| formula | method | remark | result |
|---|---|---|---|
| amorphous Mg$_{0.8}$Si$_{0.2}$O$_{1.2}$/MoSe$_{2}$ monolayer gate stack | r²SCAN with hybrid band edges | a learned potential made the glass; this method failed its lab check | CBO (insulator relative to the semiconductor) 2.784 eV; VBO (semiconductor relative to the insulator) 2.032 eV |
| interface between YAs and InP(110) | r2SCAN | - | interfacial energy γ -0.40 J/m² |
| interface of In$_{0.375}$Ga$_{0.625}$As$_{0.75}$P$_{0.25}$ with In$_{x}$Al$_{1-x}$As (x = 0.75) on InP(001) | HSE06+SOC | - | CBO (second layer relative to the first layer) 0.038 eV; VBO (first layer relative to the second layer) 0.068 eV; calculated E$_{g}$(first layer) 0.772 eV; calculated E$_{g}$(second layer) 0.878 eV |
| Fm-3m Cs2TeBr6(100) on Cmc21 SrBi2Ta2O9(100) | r²SCAN+rVV10 | - | work of separation 0.30 J/m²; d$_{min}$ (film–substrate) 2.83 Å; interfacial dipole energy -1.71 eV |